compound & symmetry & case & functional & result \\
\hline
Cu₃NiPt₂ & I4₁/amd, No. 141 & (001) facet, t_film = 22.0 Å & optPBE-vdW & work function 5.45 eV \\
Al₂Ga₃As₄Sb & Cm, No. 8 & (010) facet, t_film = 8.2 Å & DFT-r2SCAN & surface energy per unit area 0.70 J m-2 \\